crystal	system	method	remark	result
CHCOH* dissociation to CCOH* + H* at the (100) surface of iridium	-	harmonic transition-state theory on rev-vdW-DF2	this method missed its lab check on barriers	base-10 logarithm of the forward reaction rate constant in s⁻¹ at 200 °C 2.8; base-10 logarithm of the forward reaction rate constant in s⁻¹ at 300 °C 4.7; base-10 logarithm of the forward reaction rate constant in s⁻¹ at 400 °C 6.0; log10 of the backward rate constant in site⁻¹ s⁻¹ at 300 °C and unit coverages 6.6; log10 of the reaction probability per incident gas molecule at 300 °C 0.0
the reaction RhCl(CO)2* + Al* → Rh(CO)2* + AlCl* on Rh(211) precovered with 5.6 Al per nm²	1.07 nm² cell	harmonic transition-state theory on RPBE//rev-vdW-DF2	a ligand is bound by another atom than usual; an adsorbed state may be short-lived; it may split as it lands; may be too fast, as any rise to the separated fragments isn't counted	log10 of the forward reaction rate per site in s⁻¹ at unit coverages and 200 °C 11.0; log10 of the forward reaction rate per site in s⁻¹ at unit coverages and 300 °C 11.4; log10 of the forward reaction rate per site in s⁻¹ at unit coverages and 400 °C 11.6
Mo(acac)3* → Mo(CH3C(O)CC(CH3)O)(acac)2* + H* step on molybdenum (110) bearing 4.6 adsorbed CH3 per nm²	1.75 nm² cell, acac: acetylacetonate	harmonic transition-state theory on r2SCAN+rVV10//rev-vdW-DF2	the same calculation in rev-vdW-DF2 missed its lab check on clean surfaces' barriers; may be too fast, as any rise to the separated fragments isn't counted	base-10 logarithm of the forward reaction rate constant in s⁻¹ at 200 °C 7.6; base-10 logarithm of the forward reaction rate constant in s⁻¹ at 300 °C 8.6; base-10 logarithm of the forward reaction rate constant in s⁻¹ at 400 °C 9.3
reaction Ru(acac)2(CO)2* + O* → Ru(acac)(CO)2* + CH3C(O)2CHC(CH3)O* on Ru(10-15) precovered with 5.9 O per nm²	1.69 nm² cell, acac: acetylacetonate	harmonic transition-state theory on rev-vdW-DF2	this method missed its lab check on clean surfaces' barriers; the layer rearranges into a higher form than its reference, and a lower one may exist; the barrier may be too high, as the path starts above the reactants' lowest state; the saddle has no imaginary mode on a rigid slab; the search may have missed a lower arrangement of the layer; DFT didn't follow the whole path; may be too fast, as any rise to the separated fragments isn't counted	log10 of the forward reaction rate per site in s⁻¹ at unit coverages and 200 °C -11.5; log10 of the forward reaction rate per site in s⁻¹ at unit coverages and 300 °C -7.4; log10 of the forward reaction rate per site in s⁻¹ at unit coverages and 400 °C -4.6